## gaseous Rh(SiH3)(CO), name: carbonyl(silyl)rhodium
ωB97M-V//ωB97X-D3(BJ) results
proportion of Rh 4d character in the vertically ionised molecular orbital: 78 %
proportion of Rh 5s character in the vertically ionised molecular orbital: 10 %
proportion of Si 3p character in the vertically ionised molecular orbital: 6 %
r_rms of the orbital vacated on vertical ionisation: 1.3 Å

## gaseous RhCp(CO)(NMe3), name: carbonyl(cyclopentadienyl)(trimethylamine)rhodium
ωB97M-V//ωB97X-D3(BJ) results
proportion of Rh 4d character in the vertically ionised molecular orbital: 50 %
proportion of C 2p character in the vertically ionised molecular orbital: 42 %
proportion of O 2p character in the vertically ionised molecular orbital: 4 %
r_rms of the orbital vacated on vertical ionisation: 1.9 Å

## gaseous RhCp(NH3), name: ammine(cyclopentadienyl)rhodium
ωB97M-V//ωB97X-D3(BJ) results
proportion of Rh 4d character in the vertically ionised molecular orbital: 46 %
proportion of C 2p character in the vertically ionised molecular orbital: 37 %
proportion of Rh 5s character in the vertically ionised molecular orbital: 12 %
r_rms of the orbital vacated on vertical ionisation: 1.8 Å

## gaseous RhF(OH), name: fluoro(hydroxo)rhodium
ωB97M-V//ωB97X-D3(BJ) results
proportion of Rh 4d character in the vertically ionised molecular orbital: 52 %
proportion of Rh 5s character in the vertically ionised molecular orbital: 25 %
proportion of O 2p character in the vertically ionised molecular orbital: 10 %
proportion of F 2p character in the vertically ionised molecular orbital: 9 %
hole-orbital weight outside the occupied free-atom shells (vertical ionization): 4 %
r_rms of the orbital vacated on vertical ionisation: 1.4 Å

## gaseous RhClBr, name: bromochlororhodium
ωB97M-V//ωB97X-D3(BJ) results
proportion of Rh 4d character in the vertically ionised molecular orbital: 94 %
proportion of Br 4p character in the vertically ionised molecular orbital: 4 %
r_rms of the orbital vacated on vertical ionisation: 1.1 Å

## gaseous Rh(C2H4)2, name: bis(ethylene)rhodium
ωB97M-V//ωB97X-D3(BJ) results
proportion of Rh 4d character in the vertically ionised molecular orbital: 98 %
r_rms of the orbital vacated on vertical ionisation: 1.0 Å

## gaseous RhCp(OH2), name: aqua(cyclopentadienyl)rhodium
ωB97M-V//ωB97X-D3(BJ) results
proportion of Rh 4d character in the vertically ionised molecular orbital: 48 %
proportion of C 2p character in the vertically ionised molecular orbital: 42 %
proportion of Rh 5s character in the vertically ionised molecular orbital: 6 %
r_rms of the orbital vacated on vertical ionisation: 1.8 Å

## gaseous Rh(acac)(CO), name: (acetylacetonato)(carbonyl)rhodium
ωB97M-V//ωB97X-D3(BJ) results
proportion of Rh 4d character in the vertically ionised molecular orbital: 83 %
proportion of Rh 5s character in the vertically ionised molecular orbital: 9 %
proportion of O 2p character in the vertically ionised molecular orbital: 4 %
r_rms of the orbital vacated on vertical ionisation: 1.2 Å